Simulation summary

Sn3Si2GeN8 [Cm, #8], at 2.5 GPa by r2SCAN → atomic volume 10.9 Å³ per atom